{"formula": "Ga substituting for Ge in plane 1 at the interface of amorphous Ti0.33(Si,Ge)0.67 on Si0.5Ge0.5 (site 4, with 2 Ti, 1 Ge and 2 Si neighbors, sample 4)", "xc": "r2SCAN (VASP, relaxed, k points: 4)", "segregation energy with respect to a bulk site [eV]": -0.318, "n-SBH change [eV]": 0.103, "ΔV on dopant incorporation [Å^3]": 0.207}
{"formula": "B for Si in plane 5 (site 1, with 4 Si as neighbours) at a contact of amorphous Ti0.50Si0.50 on Si, sample 10", "xc": "r2SCAN (VASP, relaxed)", "segregation energy with respect to a bulk site [eV]": -0.344, "n-SBH change [eV]": 1.11, "ΔV on dopant incorporation [Å^3]": -11.6}